Computed values

We ran r2SCAN on r2SCAN+rVV10 geometries on a C atom (in C3H8N; bonded to 3 H and C) of reacted Zr(NEtMe)4 (split into C9H24N3Zr (on Mo and O) and C3H8N (on Mo)) on Mo(110), with half a layer of O in threefold hollows (2×1) (coverage 0.55 per nm²) (remark: other products may be lower) and found that its Bader charge on C in the ground state is 0.07 e, its C Bader charge (core-hole state, incl. hole charge) is -1.09 e and its increase in the adsorbate's Bader electron population with the core hole (an overestimate of the charge transfer) is 0.42.
When the (As_Si + F_i) complex in 4H-silicon carbide (4H polytype, charge 0, on the Si site with 4 C at 1.88 to 1.89 Å) is calculated with r²SCAN, the atoms-in-molecules (AIM) charge of one carbon atom 3.0 Å from the defect's center is -2.27 e, the atoms-in-molecules (AIM) charge of one silicon atom 3.1 Å from the defect's center is 2.75 e, the mean Bader charge on 2 C atoms at 3.3 Å from the defect centre is -2.70 e, the atoms-in-molecules (AIM) charge of one silicon atom 4.0 Å from the defect's center is 2.74 e and the atoms-in-molecules (AIM) charge of one silicon atom 4.6 Å from the defect's center is 2.75 e.
When a C atom (in a molecule with no bond to the surface; bonded to N and 3 C) of intact adsorbed Ta(NtBu)(NEt2)3 on β-Si3N4(0001) with 6.0 NH2 and 6.0 NH per nm² (coverage 0.67 per nm²) is calculated with r2SCAN on r2SCAN+rVV10 geometries, the Bader charge on C in the ground state is 0.51 e, the C Bader charge (core-hole state, incl. hole charge) is -0.66 e and the increase in the adsorbate's Bader electron population with the core hole (an overestimate of the charge transfer) is 0.05.
We ran r²SCAN on the (C_As + Te_As) complex in zinc blende gallium arsenide (charge 0, atom: C with 4 Ga at 2.02 to 2.05 Å, part of the defect) and found that its ground-state Bader charge of C is -1.24 e.
We ran r2SCAN on r2SCAN+rVV10 geometries on a C atom (in C4H10AlO; bonded to 3 H and Al) of the adsorbed product of the step O-H* + AlMe2(OiPr) → O-AlMe(OiPr)* + CH4 on hydroxylated hexagonal (wurtzite) ZnO(10-10) with terminal OH at 3.0, bridging OH at 3.0 and H2O at 3.0 per nm² (coverage 0.75 per nm²) (remark: the product may have lower forms) and found that its Bader charge on C in the ground state is -0.70 e, its C Bader charge (core-hole state, incl. hole charge) is -1.34 e and its increase in the adsorbate's Bader electron population with the core hole (an overestimate of the charge transfer) is 0.10.
When a C atom (in C2H6Ga; bonded to 3 H and Ga; one of 2 alike) of reacted GaMe3 (split into C2H6Ga (on O) and C2H6 (with CH3 from the slab, with no bond to the surface)) on OCH3-terminated α-cristobalite SiO2(101) (4.9 OCH3/nm²) (coverage 0.61 per nm²) is calculated with r2SCAN on r2SCAN+rVV10 geometries (remark: other products may be lower), the Bader charge on C in the ground state is -0.45 e, the C Bader charge (core-hole state, incl. hole charge) is -1.22 e, the increase in the adsorbate's Bader electron population with the core hole (an overestimate of the charge transfer) is 0.19 and the range of initial-state C 1s core-level shifts among like atoms (max − min) is 0.07 eV.
We ran r2SCAN on r2SCAN+rVV10 geometries on a C atom (in C11H10Co2O5; bonded to O and Co, and to Cu of the surface; C-O 1.16 Å, C-Co 1.76 Å, C-surface Cu 2.19 Å; one of 2 alike) of the adsorbed product of the step CCTBA → CO* + C11H10Co2O5* (CCTBA dissociates at its Co-C bond) on bare Cu(111) surface (coverage 1.14 per nm²) (remark: the product may have lower forms) and found that its Bader charge on C in the ground state is 0.84 e, its C Bader charge (core-hole state, incl. hole charge) is 0.20 e and its increase in the adsorbate's Bader electron population with the core hole (an overestimate of the charge transfer) is 0.92.
We ran r2SCAN on r2SCAN+rVV10 geometries on a C atom (in CH3; bonded to 3 H, and to Cu of the surface) of reacted Hf(MeCp)2Me(OMe) (split into C13H17HfO (on O) and CH3 (on Cu)) on bare Cu2O (111) substrate (coverage 0.81 per nm²) (remark: another termination may be more stable; the surface is metastable, as it has a lower form; includes a rearrangement of the slab; other products may be lower) and found that its Bader charge on C in the ground state is -0.26 e, its C Bader charge (core-hole state, incl. hole charge) is -1.14 e and its increase in the adsorbate's Bader electron population with the core hole (an overestimate of the charge transfer) is 0.41.
When a C atom (bonded to 2 H, O and C; one of 3 alike) of intact adsorbed (3-aminopropyl)triethoxysilane on surface-hydroxylated m-ZrO2(-111) (4.5 OH_br/nm²) (coverage 0.75 per nm²) is calculated with r2SCAN on r2SCAN+rVV10 geometries (remark: a bond of the surface opens), the Bader charge on C in the ground state is 0.58 e, the C Bader charge (core-hole state, incl. hole charge) is -0.56 e, the increase in the adsorbate's Bader electron population with the core hole (an overestimate of the charge transfer) is 0.08 and the range of initial-state C 1s core-level shifts among like atoms (max − min) is 0.33 eV.
We ran r2SCAN on r2SCAN+rVV10 geometries on a C atom (in CH6AlN2; bonded to 3 H and Al) of the adsorbed product of the step N-AlMe2* + N2H4 → N-AlMe(NHNH2)* + CH4 (earlier: AlMe3 monomer binds at N-H and loses Me as CH4) on AlN(10-10) fully covered with Al-NH2 and N-H groups (one NH2 per top Al, one H per top N) (coverage 1.08 per nm²) (remark: the product may have lower forms) and found that its Bader charge on C in the ground state is -0.65 e, its C Bader charge (core-hole state, incl. hole charge) is -1.32 e and its increase in the adsorbate's Bader electron population with the core hole (an overestimate of the charge transfer) is 0.14.
We ran r²SCAN on C trapped at a vacancy of Zr in ZrB2 (space group P6/mmm) (C next to 3 B, host B displaced off the lattice sites) and found that its partial charge on carbon from Bader analysis is -2.04 e and its carbon atomic volume V from Bader partitioning is 12.6 Å^3.
When a C atom (bonded to H and 2 C, and to Ti of the surface) of intact adsorbed pyrrole on bare (101) surface of anatase TiO2 (coverage 0.86 per nm²) is calculated with r2SCAN on r2SCAN+rVV10 geometries, the Bader charge on C in the ground state is -0.01 e, the C Bader charge (core-hole state, incl. hole charge) is -1.26 e and the increase in the adsorbate's Bader electron population with the core hole (an overestimate of the charge transfer) is 0.14.